a Cs2PbF6(11-20) slab (space group P-3m1, #164) (d_slab = 12.8 Å) was studied in r²SCAN, where its ionization potential equals 8.47 eV.
Within PBEsol, an As substitutional on Sb (As_Sb) in YbCuSb (space group Cmc21, #36) (sublattice concentration 1/8) (remark: doubtful: the cells may differ in a second way, such as a distortion that only some of them made, so their differences needn't come from the stated change) is found to have a lattice constant a of 4.382 Å, a lattice constant b of 7.586 Å, a lattice constant c of 7.504 Å, a mean distance from the doped site to its 3 nearest neighbours of 2.432 Å and a change in volume per atom of 0.470 %.
Within r²SCAN, Nb2MoCo (space group P4/mmm, #123) is found to have a net moment of 0.34 μB per atom.
Ru2Co3Ni2 (space group Cm, #8) was studied in PBEsol, where its volume equals 11.2 Å³ per atom.
Within r²SCAN+rVV10, Ba2ScO4 (space group I4/mmm) is found to have an energy of formation of -3.07 eV per atom.
A vanadium substitutional on Sn in calcium orthostannate (Ca2SnO4) (space group Imma, #74) (sublattice concentration 1/4) was studied in HSE06, where its lattice constant a equals 6.418 Å, its lattice constant b equals 6.611 Å, its lattice constant c equals 9.423 Å, its mean distance from the doped site to its 6 nearest neighbours equals 1.996 Å and its change in volume per atom equals -2.210 %.
A Pb substitutional on Al (Pb_Al) in Cu4Al (space group P213, #198) (12.5% Pb-doped) was studied in HSE06, where its density of states within about 0.4 eV of the Fermi level equals 0.182 states/eV per atom.
Within HSE06, a neutral Sn-on-Hf antisite defect (Sn_Hf) (site 2 of 3) in Hf5C3Sn2 (space group P-1, #2) (calculated in a cell of 30 atoms) is found to have a density of states within about 0.4 eV of the Fermi level of 0.259 states/eV per atom.
Within HSE06, NiSnSb (space group Pmn21, #31) (remark: doubtful: it includes the strain energy of another functional's geometry) is found to have an energy of formation of -0.22 eV per atom.
A neutral vacant Cd site (Va_Cd) in NaCdSb (space group P4/nmm, #129) (24-atom supercell, referenced to the pure elements) was studied in PBEsol (remark: doubtful), where its defect formation energy equals 0.79 eV.
Within PBEsol, PdNiSn4 (space group P21/c, #14) is found to have an energy of formation of -0.23 eV per atom.
A (110) slab of Sc4RhGa3 (thickness t ≈ 9 Å) was studied in HSE12s, where its work function equals 3.88 eV.
Within r²SCAN, AgSbSe (space group Pnma, #62) is found to have an onset of strong absorption (10 per μm) of 1.228 eV, a reflectance at 589 nm of 36.31 %, a refractive index at 589 nm of 3.577, an extinction coefficient at 589 nm of 1.232, a refractive index at 193 nm of 1.873 and an extinction coefficient at 193 nm of 1.802.
Within PBEsol, Cu8Al3 (space group C2/m, #12) is found to have a bulk modulus of 151 GPa.
Within HSE06+D3(BJ), a neutral native Hg interstitial (Hg_i) in Ca2HgBr6 (space group C2/m, #12) (calculated in a cell of 27 atoms) (remark: doubtful) is found to have a calculated widest gap near the Fermi level of 1.816 eV.
Po6Bi2As4Se3 (space group C2/m, #12) was studied in HSE06+D3(BJ) (remark: doubtful: it includes the strain energy of another functional's geometry), where its energy of mixing from Po2As2Se and Po2Bi2Se in the R-3m structure equals 24.79 meV/atom.
Within r²SCAN, a neutral vacant Sn site (Va_Sn) in CsSn2Br5 (space group Fmmm, #69) (calculated in a cell of 32 atoms) is found to have a mean outward shift of the defect site's first shell of neighbours of 0.086 Å and a largest shift of a host atom of 1.076 Å.
Within r²SCAN+D3(BJ), a two-dimensional crystal of germanium carbide (GeC) (space group P2/m, #10) (number of layers: 1) is found to have a work function of 4.39 eV.
Within SG4, a neutral native Zr interstitial (Zr_i) in HfZrTiPd4As4 (space group P1, #1) (33-atom supercell, referenced to the pure elements) (remark: doubtful: it includes the strain energy of another functional's geometry) is found to have a defect formation energy of -2.16 eV.
A Ta substitutional on Y (Ta_Y) (15-fold site) in Y2Co12P7 (space group P-6, #174) (sublattice concentration 1/4) was studied in r²SCAN, where its substitution energy equals 1.79 eV.
NaLiBeGeSe4 (space group I-4) was studied in r²SCAN, where its volume equals 23.1 Å³ per atom.
Within r²SCAN+SOC, Ce2Pd2Pb (space group P4/mbm, #127) is found to have a density of states within about 0.2 eV of the Fermi level of 2.737 states/eV per atom.
A (10-10) film of Pd2Ga2Al (about 11 Å thick (on the ordered crystal's own axes), with Sn for the outermost Ga) was studied in HSE06, where its calculated band gap equals 0.00 eV.
Within PBEsol, the (311) surface of silver (Ag) (space group Fm-3m, #225) (d_slab = 12.2 Å) is found to have a density of states within about 0.2 eV of the Fermi level of 0.257 states/eV per atom.
Within rVV10, a neutral Ga-on-In antisite defect (Ga_In) (site 1 of 4) in In4Ga4Se5Te3 (space group Pm, #6) (32-atom supercell, referenced to the pure elements) is found to have a defect formation energy of -0.11 eV.
Within r²SCAN, an ordered ScTe0.5S0.5(11-20) slab (space group R3m, #160) (d_slab = 7.5 Å) is found to have a density of states within about 0.2 eV of the Fermi level of 0.769 states/eV per atom.
Within r²SCAN, a Hf substitutional on Sc (Hf_Sc) (next to 12 Co, 1 Sc and 3 Zr) in Sc3ZrCo8 (space group R3m, #160) (sublattice concentration 1/9) is found to have a lattice constant a of 4.805 Å, a lattice constant c of 23.54 Å and a change in volume per atom of 0.096 %.
A neutral Ba-on-Zn antisite defect (Ba_Zn) in Ba3ZnO4 (space group R-3c, #167) (32-atom supercell, referenced to the pure elements) was studied in optB88-vdW (remark: doubtful: it includes the strain energy of another functional's geometry), where its defect formation energy equals 0.15 eV.
Within SevenNet-l3i5 (machine-learned potential), a Rh5CuAl6(001) slab (space group Immm, #71) (d_slab = 12.8 Å) is found to have a surface energy of 1.49 J/m².
a Mg2CdZnS4(010) slab (space group Cm, #8) (d_slab = 4.0 Å) was studied in PET-OMAD-S (machine-learned potential), where its surface energy equals 0.43 J/m².
Within r²SCAN, a (110) slab of tin arsenide (SnAs) (thickness t ≈ 12 Å) is found to have a work function of 4.60 eV.
Within r²SCAN, a Pt8In(001) slab (space group I4/mmm, #139) (d_slab = 7.9 Å) is found to have a density of states within about 0.2 eV of the Fermi level of 0.984 states/eV per atom.